crystal & system & theory & remark & quadrupole coupling C_Q of ⁷¹Ga [MHz] \\
\hline
low-density amorphous structure of InGaZnO4 at 5.53 grams per cubic centimetre & Ga atom (bonded to 4 O; 2.07 Å from the defect) at an O vacancy (charge +2; the missing O was bonded to 3 In and 1 Ga; nearest metals Ga at 2.1 Å, In at 2.3 Å, In at 2.6 Å, In at 2.6 Å and Ga at 3.3 Å) & LAK on r2SCAN geometries & such values missed their lab check; a learned potential made the glass; includes a lasting rearrangement of the glass & 24.0 \\